Crystal  Symmetry  System  Method  Result
SnSSe  P3m1  +1.2% uniaxial strain along [1-100]  PET-MAD-S 1.6+D3(BJ) (machine-learned potential)  volume 24.5 Å³/atom
D03 Cu3Al  #225  under 12 GPa  LAK  calculated band gap 0.00 eV